Formula & Space group & Theory & Result \\
\hline
C10H12N2O2 & P-1, triclinic & r2SCAN+rVV10 & elastic constant (C11) 22.9 GPa; elastic constant (C12) 13.0 GPa; elastic constant (C13) 6.6 GPa; elastic constant (C22) 16.8 GPa; elastic constant (C23) 6.2 GPa; elastic constant (C33) 40.5 GPa \\
FrY2F7 & Cmmm & r2SCAN & energy above hull 0.0 meV/atom; density 4.93 g/cm³; formation energy with spin-orbit coupling -4.176 eV/atom \\
Cu2MnGeTe2S2 & Fmm2, orthorhombic & r2SCAN & electron mass (along b) 0.29 m_e; electron mass (along c) 0.70 m_e; electron mass (along a) 1.2 m_e \\
Y-Pd-Ga-Al compound YPdGa2Al & I-4m2, tetragonal & r2SCAN & volume 18 Å³/atom \\
Ga2SBr2 & P21/m, monoclinic & r2SCAN+rVV10 & quadrupole coupling size (S) 21.8 MHz; highest NQR line (S) 11.3 MHz \\
MgCdTe2 & P3m1 & r2SCAN+rVV10 & field gradient Vzz (Mg) 1.37 ×10²¹ V/m²; field gradient's asymmetry (Mg) 0.00; quadrupole coupling size (Mg) 6.60 MHz; highest NQR line (Mg) 1.98 MHz; field gradient Vzz (Cd) -6.44 ×10²¹ V/m²; field gradient's asymmetry (Cd) 0.00 \\
Ba-Pd-Ag compound Ba2Pd3Ag & R-3m, rhombohedral & r2SCAN & field gradient Vzz (Ba) 0.09 ×10²¹ V/m²; field gradient's asymmetry (Ba) 0.00; quadrupole coupling size (Ba) 0.537 MHz; highest NQR line (Ba) 0.268 MHz; field gradient Vzz (Pd) -12.2 ×10²¹ V/m²; field gradient's asymmetry (Pd) 0.35 \\
Ca3Au4Ga7 & C2/m & r2SCAN & shear modulus 28.6 GPa; Young's modulus 76.4 GPa; Poisson ratio 0.33; density 8.47 g/cm³; hydrostatic bulk modulus 76.7 GPa; universal anisotropy index 0.94 \\
Sc3AgC & Pm-3m & r2SCAN & electrons per atom (filled shells, Sc 3d) 1.8; band centre from the Fermi level (filled shells, Sc 3d) -1.75 eV; electrons per atom (filled shells, Ag 4d) 9.7; band centre from the Fermi level (filled shells, Ag 4d) -4.73 eV; electrons per atom (filled shells, C 2p) 3.6; band centre from the Fermi level (filled shells, C 2p) -2.44 eV \\
copper scandium sulfide Cu3ScS3 & R-3, rhombohedral & r2SCAN & volume 16 Å³/atom \\
yttrium bismuth selenide YBiSe3 & P21/m, monoclinic & r2SCAN+rVV10 & elastic constant (C11) 57.1 GPa; elastic constant (C12) 21.7 GPa; elastic constant (C13) 22.3 GPa; elastic constant (C22) 82.9 GPa; elastic constant (C23) 22.2 GPa; elastic constant (C33) 57.4 GPa \\
Tl2MnGeBr6 & R-3, rhombohedral & HSE06 & computed least direct gap 3.15 eV; computed band gap with spin-orbit coupling 3.03 eV \\
calcium cobalt phosphide CaCoP & P213, cubic & r2SCAN & mean Bader charge (Ca) 1.37 e; mean Bader charge (Co) -0.35 e; mean Bader charge (P) -1.02 e \\
Y6SnGe2Se3 & C2/m, monoclinic & r2SCAN+rVV10 & interband ε2 (3 eV) 8.7; interband ε2 (5 eV) 7.2 \\
thallium mercury aluminum chloride TlHgAlCl4 & C2/m, monoclinic & r2SCAN+rVV10 & computed band gap 3.6 eV \\
Mg-Ag-Al compound Mg12Ag6Al & R-3, rhombohedral & r2SCAN & volume 19 Å³/atom \\